## ZnIn5S8 (F-43m)
r2SCAN results
volume: 22.7 A^3/atom